Formula	Symmetry	System	Functional	ΔHf [eV per atom]
Ir₂(SeO₃)₃	P6₃/m	-	r²SCAN	-0.68
Sn₂GeI₆	Fddd	-	r²SCAN+rVV10	-0.43
Li₂Ca₁₃Ge₁₈N₃₂	C2	-	r²SCAN	-0.63
KPtSi	P63/mmc	-	r²SCAN	-0.47
Ba3LaRu2Ta2O12	Pn-3m	-	r²SCAN	-2.80
Co2PtN	P63/mmc	no spin	r²SCAN	0.14
Mg₂SiSb₂Te	I4̄m2	-	r²SCAN+rVV10	-0.34
Ca₂Ir₅Ga₂	R3̄m	-	r²SCAN	-0.56
Lu₂BiO₂	I4/mmm	-	r²SCAN+rVV10	-2.92
Co₃NiPt₄	P4mm	-	r²SCAN	-0.09
2H-WSeS	P63mc	-	r²SCAN	-0.75
HgSn₁₁(C₂O₄)₁₂	C2	-	r²SCAN+rVV10	-1.23
Ba₂CuP	P6₃/mmc	-	r²SCAN+rVV10	-0.64
HfZrC	F4̄3m	-	r²SCAN	-0.75
GdMnHf₁₆(CN₂)₉N₁₈	P3	-	r²SCAN	-1.21
FeAl₆	Cmcm	-	r²SCAN	-0.13